Simulation summary

## 0.25 ML O(hcp)/Ru(0001)-(2×2), intact adsorbed Mo(NMe2)4, θ = 0.99 nm⁻²
r²SCAN on r²SCAN+rVV10 geometries results
remark: partly dissociated, with a bond stretched by over 18%
work function with the adsorbate: 3.30 eV

## clean (100)-oriented TiN surface, reacted hexafluoroacetylacetone (enol) (split into C5H2F5O2 (on Ti) and F (on Ti)), θ = 0.86 nm⁻²
r²SCAN on r²SCAN+rVV10 geometries results
remark: other products may be lower
work function with the adsorbate: 3.66 eV

## bare W(110), intact adsorbed HfF4, coverage 0.88 per nm²
r²SCAN on r²SCAN+rVV10 geometries results
work function with the adsorbate: 5.07 eV

## clean (001)-oriented C54 TiSi2 surface, intact adsorbed TaCl5, θ = 0.64 nm⁻²
r²SCAN on r²SCAN+rVV10 geometries results
remark: the thin slab distorts; the surface is metastable, as it has a lower form; at best metastable, as a reacted form is lower
work function with the adsorbate: 5.05 eV